Simulation summary

According to r2SCAN, Ca8Pt3Au2 (Cmmm) has a CIELAB lightness of 80, a CIE 1976 a* coordinate of 6, a colour coordinate b* of 4 and a CIELAB chroma of 7.

According to r2SCAN, Sr2YTaO6 (P21/c) has an average Bader volume of Sr of 16.5 Å^3, an average Bader volume of Y of 12.0 Å^3, an average Bader volume of Ta of 8.9 Å^3 and an average Bader volume of O of 14.5 Å^3.